Crystal & Space group & System & Theory & Remark & Result \\
\hline
Zr4NiPd3Bi4 & Fmm2 & - & rev-vdW-DF2 & - & mean density of states in a window of roughly ±0.4 eV centred on E$_{F}$ 0.765 states/eV per atom \\
MnRh2In4 & P4/mmm & - & BLYP & - & mean density of states in a window of roughly ±0.4 eV centred on E$_{F}$ 0.549 states/eV per atom; largest on-site spin moment 3.183 μ_B \\
MnB4 & Immm & spins up-up-down & BEEF-vdW & - & mean density of states in a window of roughly ±0.4 eV centred on E$_{F}$ 0.156 states/eV per atom; near-E$_{F}$ spin polarization -1.04 %; largest on-site spin moment 0.631 μ_B \\
Ni6Cu5Al & Immm & - & r²SCAN & - & mean density of states in a window of roughly ±0.4 eV centred on E$_{F}$ 1.006 states/eV per atom \\
Zr3SnSe6Te2 & P1 & at 2 GPa & rev-vdW-DF2 & - & mean density of states in a window of roughly ±0.4 eV centred on E$_{F}$ 0.300 states/eV per atom \\
Hf$_{4}$Se$_{7}$Te & P3m1 & on the lattice of Pt4Se7Te & LDA & doubtful: it relaxed to a cell whose proportions differ from the given one's by over 8% & mean density of states in a window of roughly ±0.4 eV centred on E$_{F}$ 0.274 states/eV per atom \\
vanadium cobalt germanide VCoGe & Pnma & -1% biaxial strain in the (100) plane & GGA-PBEsol & - & mean density of states in a window of roughly ±0.4 eV centred on E$_{F}$ 0.865 states/eV per atom; energy difference ΔE with respect to the unstrained lattice 2.705 meV/atom; average in-plane stress (tensile positive) -3.560 GPa \\
HfTaMn2 & I41/amd & - & GGA-PBEsol & - & mean density of states in a window of roughly ±0.4 eV centred on E$_{F}$ 0.865 states/eV per atom; near-E$_{F}$ spin polarization -17.43 %; largest on-site spin moment 0.278 μ_B; energy per atom referenced to the P4/mmm atomic arrangement 5.556 meV/atom \\